Within PET-OMat-S (machine-learned potential), the (1 0 1) surface of iron indium selenide (space group I-42m, tetragonal) (film 15.4 angstroms in thickness) is found to have a surface energy per unit area of 0.34 J/m^2.

Within GGA-PBEsol, the (11-20) surface of Sc4PtNi2Au (space group R-3m, rhombohedral) (film 4.6 angstroms in thickness) is found to have a surface energy per unit area of 1.31 J/m^2.

The (11-20) surface of Ti4NiGaN2 (space group P-6m2, hexagonal) (film 7.4 angstroms in thickness) was studied in BEEF-vdW (remark: doubtful: it includes the strain energy of another functional's geometry), where its surface energy per unit area equals 2.04 J/m^2.

Within HSE06, the (0 1 0) surface of InAlPAs (space group Cm, monoclinic) (film 10.2 angstroms in thickness) is found to have a surface energy per unit area of 0.71 J/m^2.

Within HSE06, the (1 0 0) surface of PdPtGe (space group I-4m2, tetragonal) (film 6.0 angstroms in thickness) (remark: doubtful: it includes the strain energy of another functional's geometry) is found to have a surface energy per unit area of 1.15 J/m^2.

The (1 0 0) surface of V5Al3 (space group I-4m2, tetragonal) (film 5.5 angstroms in thickness) was studied in HSE06 (remark: doubtful: it includes the strain energy of another functional's geometry), where its surface energy per unit area equals 2.52 J/m^2.

The (10-10) surface of Zr3Ni4Si2 (space group P-62m, hexagonal) (film 16.3 angstroms in thickness) was studied in r2SCAN+rVV10, where its surface energy per unit area equals 2.54 J/m^2.

The (10-10) surface of CaCuIn (space group P-62m, hexagonal) (film 12.7 angstroms in thickness) was studied in LDA (remark: doubtful: it includes the strain energy of another functional's geometry), where its surface energy per unit area equals 1.05 J/m^2.

The (100) surface of Zr3TiN4 (space group I4/mmm) (4.5 Å film) was studied in PET-OMat-S (machine-learned potential), where its surface energy per unit area equals 1.17 J/m^2.

Within r²SCAN, the (1 1 0) surface of Y3Cu2Al (space group P4/mmm, tetragonal) (film 7.3 angstroms in thickness) is found to have a surface energy per unit area of 1.20 J/m^2.

The (11-20) surface of SrPb2Te3 (space group P-3m1) (11.5 Å film) was studied in sX-LDA (remark: doubtful: it includes the strain energy of another functional's geometry), where its surface energy per unit area equals 0.55 J/m^2.

The (11-20) surface of CdZn2S3 (space group R3m, rhombohedral) (film 3.9 angstroms in thickness) was studied in BLYP (remark: doubtful: it includes the strain energy of another functional's geometry), where its surface energy per unit area equals 0.27 J/m^2.